Simulation summary

Pt<sub>3</sub>Fe<sub>8</sub>Pd (#10) / HISS (remark: doubtful: the cell isn't fully relaxed) / near-Fermi-level density of states (DOS, window half-width ≈ 0.4 eV): 0.275 states/eV per atom / spin polarization ratio near the Fermi energy: -36.78 % / largest local magnetic moment (spin contribution): 3.533 μ_B
NbTa<sub>3</sub>Cs<sub>4</sub>O<sub>12</sub> (#229) / DFT-HSE06 / V/N: 14 A^3/atom
AlHf<sub>3</sub> (#223) / PET-MAD-S 1.6 (machine-learned potential) / bulk elastic modulus: 101 GPa
Cu<sub>4</sub>Ag<sub>2</sub>Ni (#160) / EAM (force field) / V/N: 14 A^3/atom